DFT results

Sn3Mg5K2 (#139); HSE06 + spin-orbit coupling; undoped Seebeck coefficient (300 K): 18 μV/K; undoped Seebeck coefficient (600 K): -22 μV/K; undoped Seebeck coefficient (900 K): -45 μV/K
Ca3P4 (#43); HSE06 + spin-orbit coupling; undoped Seebeck coefficient (900 K): -445 μV/K